Simulation summary

V7Mo2 [C2/m], (100) surface, 13.5 Å film; PET-OMAD-S (machine-learned potential); surface formation energy: 3.01 J/m²
SrAl2TiO6 (strontium aluminum titanium oxide) [#15], (1 0 0)-oriented surface, film 7.8 angstroms in thickness; AM05 (remark: doubtful: it includes the strain energy of another functional's geometry); surface formation energy: 0.55 J/m²